Calculated properties

- Cs2KRhCl6 (space group Fm-3m): PBEsol lowest optical phonon at the zone centre (negative if imaginary) 21.72 cm⁻¹, mean electronic relative permittivity 3.213, long-wavelength refractive index (mean over directions) 1.792, birefringence (extraordinary less ordinary index) 0.000
- Cs2HfBr2I4 (space group C2/m): r²SCAN (remark: doubtful) electron effective mass 1.21 m_e
- TaVNbRu (space group Imma): PBEsol density of states within about 0.4 eV of the Fermi level 0.650 states/eV per atom, shear modulus (Hill average) 98.76 GPa, Young's modulus (Hill average) 259.6 GPa, highest zone-centre vibration of the computed cell 287.4 cm⁻¹, energy of mixing from Ta2NbRu and V2NbRu in the P4/mmm structure 42.26 meV/atom, Poisson's ratio (Hill average) 0.314
- Ta2NbWRu2 (space group Cmmm): r²SCAN+SOC (remark: doubtful: it includes the strain energy of another functional's geometry) formation energy -0.31 eV/atom
- In2SbBi (space group P-4m2): PBEsol volume 36.3 Å³/atom
- NbRu7 (space group P-6m2): LDA density of states within about 0.2 eV of the Fermi level 0.877 states/eV per atom
- BaCuGa3 (space group I4mm), in the BaCuSn3 lattice: HSE06 density of states within about 0.2 eV of the Fermi level 0.514 states/eV per atom
- NaBrF2 (space group P63/mmc): PBEsol (remark: doubtful: the cell is unstable against strain in DFT) elastic constant C11 36.76 GPa, elastic constant C12 13.12 GPa, elastic constant C13 20.08 GPa, elastic constant C33 70.09 GPa, elastic constant C44 -5.34 GPa
- Rb2KPdCl5F (space group Cm): r²SCAN density 3.113 g/cm³, mean distance to the nearest neighbour 2.477 Å, lattice constant a 9.437 Å, lattice constant b 11.10 Å, lattice constant c 6.756 Å, β of the conventional cell 129.4 °
- InAl2As3 (space group Imm2), under 1 GPa: PET-OMat-S+D3(BJ) (machine-learned potential) mean lattice thermal conductivity at 300 K 20.84 W/(m K), mean lattice thermal conductivity at 300 K with a single isotope of each element 20.87 W/(m K)
- RbInSe (space group Cmcm), +1% [010] uniaxial strain: r²SCAN (remark: without LO-TO splitting) highest zone-center phonon 182 cm-1
- HfPd3Zn2 (space group P4/mmm): r²SCAN resistivity times mean free path, ρλ (along c) 18.33 10⁻¹⁶ Ω m²
- Ni8Li3Cu (space group P-3m1): PET-OMat-S (machine-learned potential) formation energy -0.01 eV/atom
- CaMgSe2 (space group P4/mmm), -1.5% (100) biaxial strain, out-of-plane dimension fixed: r²SCAN energy relative to the unstrained cell 4.978 meV/atom, mean in-plane stress, positive in tension -2.263 GPa
- HgGaI4 (space group P-1): HSE06+D3(BJ) (remark: doubtful) electron effective mass 1.26 m_e
- AlB2-type BaGa2 (space group P6/mmm): LDA density of states within about 0.4 eV of the Fermi level 0.596 states/eV per atom
- NaMgAsO4 (space group I-4): SCAN (remark: doubtful: it includes the strain energy of another functional's geometry) formation energy -2.14 eV/atom
- GaAlP2 (space group R3m): r²SCAN lowest optical phonon at the zone centre (negative if imaginary) 74.18 cm⁻¹
- B2 iron monosilicide, +2% equibiaxial strain in (001): r²SCAN calculated band gap 0.00 eV [expt.: unstrained FeSi (B20 (ε), P213): band gap 0.05 eV]
- IrPdCuGa (space group F-43m), -2% biaxial strain in the (001) plane: PET-MAD-S 1.6 (machine-learned potential) (remark: without LO-TO splitting) highest zone-center phonon 228 cm-1
- Co5Al2In (space group I4/mmm): HSE06 (remark: doubtful) formation energy -0.26 eV/atom
- CsNaPH (space group P3m1): GW (G0W0 from HSE06) calculated band gap 2.74 eV
- HfSeH2 (space group R3m), -0.75% biaxial strain in the (0001) plane: BLYP energy relative to the unstrained cell 1.298 meV/atom, mean in-plane stress, positive in tension -2.039 GPa
- W2Ru (space group Cmmm): r²SCAN density 17.00 g/cm³, mean distance to the nearest neighbour 2.656 Å, lattice constant a 4.411 Å, lattice constant b 13.51 Å, lattice constant c 3.074 Å, mean distance from the Ru site to its 8 nearest neighbours 2.741 Å